Computed values

- single gas-phase pair of neutral Re and Os atoms, lowest electronic state found, relative to the separate atoms: scalar-relativistic LDA (remark: not checked against measurements; lacks spin-orbit coupling, which matters here) interaction energy (1.1 Å apart) 166.3 eV, interaction energy (1.2 Å apart) 97.89 eV, interaction energy (1.3 Å apart) 55.59 eV, interaction energy (1.4 Å apart) 29.62 eV, interaction energy (1.5 Å apart) 13.79 eV, interaction energy (1.6 Å apart) 4.283 eV
- single gas-phase pair of neutral Re and Tl atoms, lowest electronic state found, relative to the separate atoms: scalar-relativistic Hartree-Fock (remark: not checked against measurements; lacks spin-orbit coupling, which matters here) interaction energy (2 Å apart) 6.984 eV, interaction energy (2.2 Å apart) 3.368 eV, interaction energy (2.4 Å apart) 1.512 eV, interaction energy (2.6 Å apart) 0.538 eV
- single gas-phase pair of neutral Os and Hg atoms, lowest electronic state found, relative to the separate atoms: scalar-relativistic CCSD(T) (remark: not checked against measurements; lacks spin-orbit coupling, which matters here) interaction energy (2.2 Å apart) 1.920 eV